Calculated properties

Within HSE, O_i near the SiO₂/4H-SiC interface on the polar c-plane faces (5.0 Å into the amorphous SiO2 from interface 2, the C face, (000-1), of 4H-SiC against SiO2, bonded to 2 Si at charge 0, bonded to 2 Si at charge -2) (remark: one site in one model; includes a wider rearrangement of the stack; the defect moves or rebonds away from this site; not converged with the cell's size; its depth differs with its charge; this method missed its lab check) is found to have a thermodynamic transition level ε(-1/-2) relative to the 4H-SiC valence band maximum of 2.23 eV, a -1/-2 ionization level below the CBM of 4H-SiC of 0.91 eV, a trap energy ET − EV for the -1/-2 transition, with respect to the a-SiO₂ valence band of 4.39 eV and a CTL (-1/-2) depth below the a-SiO₂ CBM of 3.08 eV.